DFT results

hexagonal Cs2 F6 Te1 [P6_3mc]; hybrid DFT (HSE06); calculated least direct gap: 5.67 eV
Ga3InAs4 (strain: +1.8%); DFT-PBEsol; energy above the binaries: 17.3 meV per atom